{"compound": "Ba3 Cl1 F5 Hf2 K2 O5", "space_group": "P4/nmm, no. 129", "method": "r2SCAN+rVV10, without spin-orbit coupling, averaged at 300 K, over all directions", "⟨mh*⟩ [m₀]": 1.77}
{"compound": "alpha-quartz silica", "space_group": "P3₂21, no. 154", "method": "r2SCAN, averaged at 300 K, over all directions", "⟨mh*⟩ [m₀]": 4.84}
{"compound": "indium vanadium iodide (InVI₃)", "space_group": "Cmcm, no. 63", "method": "r2SCAN+rVV10, without spin-orbit coupling, averaged at 300 K, over all directions", "⟨mh*⟩ [m₀]": 1.82}
{"compound": "lead gallium fluoride (PbGaF₇)", "space_group": "C2/m, no. 12", "method": "r2SCAN+rVV10, averaged at 300 K", "⟨mh*⟩ [m₀]": 7.67}
{"compound": "CaSnF6", "space_group": "P-31c", "method": "r2SCAN+rVV10, averaged at 300 K", "⟨mh*⟩ [m₀]": 21.59}
{"compound": "neodymium aluminate perovskite", "space_group": "R3̄c, no. 167", "method": "r2SCAN, without spin-orbit coupling, averaged at 300 K, over all directions", "⟨mh*⟩ [m₀]": 1.88}
{"compound": "Sn3(SO4)2(SeO4)4", "space_group": "P-3", "method": "r2SCAN+rVV10, averaged at 300 K", "⟨mh*⟩ [m₀]": 37.86}
{"compound": "O4 Sb1 Sc1", "space_group": "I4₁md, no. 109", "method": "r2SCAN+rVV10, averaged at 300 K", "⟨mh*⟩ [m₀]": 1.88}
{"compound": "CaMgS2", "space_group": "R-3m", "method": "r2SCAN+rVV10, without spin-orbit coupling, averaged at 300 K, over all directions", "⟨mh*⟩ [m₀]": 0.76}
{"compound": "B3 Ga2 O9 Tl1", "space_group": "P6̄2c, no. 190", "method": "r2SCAN+rVV10, averaged at 300 K", "⟨mh*⟩ [m₀]": 3.87}
{"compound": "Al1 Ca2 Li1 Mg12 Ni4 O20", "space_group": "P1̄, no. 2", "method": "r2SCAN+U+rVV10, without spin-orbit coupling, averaged at 300 K, over all directions", "⟨mh*⟩ [m₀]": 2.21}
{"compound": "lanthanum bismuth tantalum oxide (La₂BiTaO₇)", "space_group": "Cmcm, no. 63", "method": "r2SCAN+rVV10, without spin-orbit coupling, averaged at 300 K, over all directions", "⟨mh*⟩ [m₀]": 1.77}
{"compound": "P4 Si1 Sn1 Zn2", "space_group": "I4̄, no. 82", "method": "r2SCAN, without spin-orbit coupling, averaged at 300 K, over all directions", "⟨mh*⟩ [m₀]": 0.46}
{"compound": "I2 K1 Na1 Sr1 Te1", "space_group": "Ibam, no. 72", "method": "r2SCAN+rVV10, without spin-orbit coupling, averaged at 300 K, over all directions", "⟨mh*⟩ [m₀]": 1.14}
{"compound": "indium gallium aluminum oxide (InGa₂AlO₆)", "space_group": "Pna2₁, no. 33", "method": "r2SCAN+rVV10, averaged at 300 K", "⟨mh*⟩ [m₀]": 15.32}
{"compound": "Cd(OH)Cl", "space_group": "R3m", "method": "r2SCAN+rVV10, averaged at 300 K", "⟨mh*⟩ [m₀]": 2.82}
{"compound": "As2 S9", "space_group": "C222₁, no. 20", "method": "r2SCAN+rVV10, without spin-orbit coupling, averaged at 300 K, over all directions", "⟨mh*⟩ [m₀]": 2.94}
{"compound": "Dy3CdO2(BH4)2Br4F", "space_group": "P3", "method": "r2SCAN+rVV10, averaged at 300 K", "⟨mh*⟩ [m₀]": 4.36}
{"compound": "C5 Ca1 Mg2 Mn2 N10", "space_group": "P1̄, no. 2", "method": "r2SCAN+rVV10, without spin-orbit coupling, averaged at 300 K, over all directions", "⟨mh*⟩ [m₀]": 2.13}
{"compound": "w-boron nitride", "space_group": "P6₃mc, no. 186", "method": "r2SCAN, averaged at 300 K, over all directions", "⟨mh*⟩ [m₀]": 0.92}
{"compound": "Li3Cu2Al5S10", "space_group": "Pna21", "method": "r2SCAN, averaged at 300 K, over all directions", "⟨mh*⟩ [m₀]": 3.37}
{"compound": "Al1 As1 O6 Si1", "space_group": "P2₁2₁2₁, no. 19", "method": "r2SCAN+rVV10, averaged at 300 K", "⟨mh*⟩ [m₀]": 20.04}
{"compound": "wurtzite magnesium sulfide", "space_group": "P6₃mc, no. 186", "method": "r2SCAN, averaged at 300 K, over all directions", "⟨mh*⟩ [m₀]": 1.30}
{"compound": "silver indium fluoride (Ag₃InF₆)", "space_group": "P3̄1c, no. 163", "method": "r2SCAN+rVV10, averaged at 300 K", "⟨mh*⟩ [m₀]": 13.71}
{"compound": "Bi2 C2 K2 Na2 O13 Si2", "space_group": "C2, no. 5", "method": "r2SCAN+rVV10, without spin-orbit coupling, averaged at 300 K, over all directions", "⟨mh*⟩ [m₀]": 2.42}
{"compound": "cesium praseodymium magnesium telluride (CsPrMgTe₃)", "space_group": "Cmcm, no. 63", "method": "r2SCAN+rVV10, without spin-orbit coupling, averaged at 300 K, over all directions", "⟨mh*⟩ [m₀]": 0.62}
{"compound": "alpha-quartz-type gallium arsenate", "method": "r2SCAN+rVV10, averaged at 300 K", "⟨mh*⟩ [m₀]": 12.68}
{"compound": "lanthanum silver oxide (LaAgO₂)", "space_group": "R3̄m, no. 166", "method": "r2SCAN, without spin-orbit coupling, averaged at 300 K, over all directions", "⟨mh*⟩ [m₀]": 3.68}
{"compound": "Ag2ZnSiS4", "space_group": "Pc", "method": "r2SCAN, averaged at 300 K, over all directions", "⟨mh*⟩ [m₀]": 1.17}
{"compound": "magnesium zinc oxide (MgZnO₂)", "space_group": "P4/nmm, no. 129", "method": "r2SCAN, averaged at 300 K, over all directions", "⟨mh*⟩ [m₀]": 0.89}
{"compound": "lanthanum bismuth gallium oxide (LaBiGa₂O₆)", "space_group": "Cmc2₁, no. 36", "method": "r2SCAN, averaged at 300 K, over all directions", "⟨mh*⟩ [m₀]": 1.71}
{"compound": "actinium tungsten oxide (Ac₆WO₁₂)", "space_group": "R3̄, no. 148", "method": "r2SCAN+rVV10, without spin-orbit coupling, averaged at 300 K, over all directions", "⟨mh*⟩ [m₀]": 5.76}